We ran GGA-PBE on CaIrOS2 (space group Cmcm, #63) and found that its mixing enthalpy with respect to Cmcm CaIrO3 and Cmcm CaIrS3 is 70.47 meV/atom.